Calculated properties

bare (110) face of RuAl, surface Ru atom (bonded to 6 Al and 4 Ru, and to O of the adsorbate; level with the adsorbate-free surface's top heavy atom) beside reacted Si(OEt)4 (split into C6H15O3Si (on Al and Ru) and C2H5O (on Al and Ru)), adsorbed at a surface density of 1.00 × 10¹⁴ per cm² | r²SCAN+rVV10 (remark: other products may be lower) | min. Ru-Al bond distance 2.54 Å | maximum bond distance r_max(Ru–Al) 2.64 Å | Ru-Ru bond length (min) 2.90 Å | maximum Ru–Ru bond length 3.08 Å | surface–adsorbate Ru–O bond length 2.23 Å